Q: What does r2SCAN meta-GGA give for Y5Au2 in C2/c?
A: The RMS Fermi velocity v_F,rms is 1.74 10⁵ m/s, the Drude plasma frequency for E ∥ a is 1.36 eV, the b-axis plasma frequency is 1.08 eV and the c-axis plasma frequency is 1.83 eV.

Q: What does r2SCAN meta-GGA give for MgTi4N5 in #71?
A: The RMS Fermi velocity v_F,rms is 5.54 10⁵ m/s, the Drude plasma frequency for E ∥ a is 4.93 eV, the b-axis plasma frequency is 6.32 eV and the c-axis plasma frequency is 3.24 eV.

Q: What does r2SCAN meta-GGA give for SnTa2Se4 in #44?
A: The RMS Fermi velocity v_F,rms is 3.43 10⁵ m/s, the Drude plasma frequency for E ∥ a is 3.00 eV, the b-axis plasma frequency is 1.01 eV and the c-axis plasma frequency is 1.89 eV.

Q: What does r2SCAN meta-GGA give for Sr2TaNb4O9 in P4/mmm?
A: The RMS Fermi velocity v_F,rms is 5.76 10⁵ m/s, the Drude plasma frequency for E ∥ a is 3.66 eV, the b-axis plasma frequency is 3.66 eV and the c-axis plasma frequency is 0.91 eV.

Q: What does r2SCAN meta-GGA give for tetragonal tungsten bronze Sr3Nb5O15?
A: The RMS Fermi velocity v_F,rms is 4.60 10⁵ m/s, the Drude plasma frequency for E ∥ a is 1.28 eV, the b-axis plasma frequency is 1.28 eV and the c-axis plasma frequency is 3.39 eV.

Task: estimate the r2SCAN meta-GGA result for ScZrN2 in R-3m.
Answer: RMS Fermi velocity v_F,rms 8.79 10⁵ m/s, Drude plasma frequency for E ∥ a 6.54 eV, b-axis plasma frequency 6.54 eV and c-axis plasma frequency 6.30 eV

Q: What does r2SCAN meta-GGA give for Ba3TaO6 in #12?
A: The RMS Fermi velocity v_F,rms is 0.96 10⁵ m/s, the Drude plasma frequency for E ∥ a is 0.70 eV, the b-axis plasma frequency is 0.65 eV and the c-axis plasma frequency is 0.80 eV.

Q: What does r2SCAN meta-GGA give for Pd4Ge in #2?
A: The RMS Fermi velocity v_F,rms is 5.56 10⁵ m/s, the Drude plasma frequency for E ∥ a is 5.07 eV, the b-axis plasma frequency is 5.00 eV and the c-axis plasma frequency is 5.10 eV.